According to DFT (PBEsol), Zr2RuPd (space group P4/mmm, #123) has an elastic Debye temperature θD of 286.9 K.
According to vdW-DF2, Ga2PSb (space group Pmn21) has an elastic Debye temperature θD of 282.8 K.
At the PET-OMat-S (machine-learned potential) level, CsRb3Gd4Se8 (space group R-3m, #166) shows an elastic Debye temperature θD of 201.4 K.
According to DFT (r2SCAN), BaSrNiSbO6 (space group F-43m, #216) has an elastic Debye temperature θD of 545.2 K.
According to SevenNet-l3i5 (machine-learned potential), Y7In2Se3 (space group C2/m, #12) has an elastic Debye temperature θD of 218.3 K.
According to DFT (PBEsol), BaAg2 (space group P6/mmm, #191) has an elastic Debye temperature θD of 169.3 K.
According to DFT (PBEsol), GaAl3BAs5 (space group R3m, #160) has an elastic Debye temperature θD of 382.5 K.
At the DFT (PBEsol) level, SrPtZn (space group P-6m2, #187) shows an elastic Debye temperature θD of 199.3 K.
At the DFT (PBEsol) level, Ba2PbF6 (space group Immm, #71) shows an elastic Debye temperature θD of 257.4 K.
According to DFT (PBEsol), Ti2WCu4Al (space group P21/m, #11) has an elastic Debye temperature θD of 347.4 K.
At the PET-OMAD-S (machine-learned potential) level, Zr4Se7S (space group R3m) shows an elastic Debye temperature θD of 241.2 K.
At the PET-OMat-S (machine-learned potential) level, Gd3ScCu16Ga4 (space group P-43m, #215) shows an elastic Debye temperature θD of 293.0 K.
At the hybrid DFT (HSE06) level, Lu4Te2SeS (space group P2/m) shows an elastic Debye temperature θD of 220.8 K.
At the hybrid DFT (HSE06) level, Rb2Li4Ac2BiSb3 (space group Cm) shows an elastic Debye temperature θD of 198.3 K.
At the PET-MAD-S 1.6 (machine-learned potential) level, B5As3Sb2 (space group C2) shows an elastic Debye temperature θD of 565.2 K.
According to DFT (PBEsol), Zn5SSe3Te (space group R3m) has an elastic Debye temperature θD of 272.5 K.
At the SevenNet-0 (machine-learned potential) level, Ta3Ir5 (space group Pbam, #55) shows an elastic Debye temperature θD of 167.5 K.
According to DFT (PBEsol), Na4AgCl5 (space group R-3m, #166) has an elastic Debye temperature θD of 256.8 K.
At the PET-MAD-S 1.6+D3(BJ) (machine-learned potential) level, InAl4As2Sb3 (space group Cm, #8) shows an elastic Debye temperature θD of 284.6 K.
At the SevenNet-0 (machine-learned potential) level, Ti2NiPtGe2 (space group P-4m2) shows an elastic Debye temperature θD of 229.6 K.
According to hybrid DFT (HSE06), BeZn2TeSe2 (space group Cm) has an elastic Debye temperature θD of 292.8 K.
According to DFT (PBEsol), Sr3Cu4Al2 (space group C2/m, #12) has an elastic Debye temperature θD of 269.9 K.
At the DFT (PBEsol) level, PdNi2B (space group Cmcm) shows an elastic Debye temperature θD of 395.6 K.
At the PET-OMat-S+D3(BJ) (machine-learned potential) level, InGa3S6 (space group P1) shows an elastic Debye temperature θD of 287.5 K.
At the DFT (PBEsol) level, Ta8Nb3 (space group C2/m) shows an elastic Debye temperature θD of 264.8 K.
At the DFT (PBEsol) level, KNa2YCl6 (space group R-3) shows an elastic Debye temperature θD of 209.3 K.
According to DFT (PBEsol), Sc2In2GaN5 (space group Immm, #71) has an elastic Debye temperature θD of 613.1 K.
At the DFT (PBEsol) level, BaSrUNiO6 (space group F-43m, #216) shows an elastic Debye temperature θD of 371.7 K.
According to PET-OMat-S (machine-learned potential), Hf2Zr2TaNb3Sn4 (space group C2) has an elastic Debye temperature θD of 242.2 K.
According to DFT (PBEsol), InGa3P3Sb (space group Pm, #6) has an elastic Debye temperature θD of 324.0 K.
At the Stillinger-Weber (force field) level, Zn2HgS3 (space group Cmc21, #36) shows an elastic Debye temperature θD of 229.3 K.
According to DFT (PBEsol), La3Ni3Ge2 (space group Cmcm, #63) has an elastic Debye temperature θD of 187.1 K.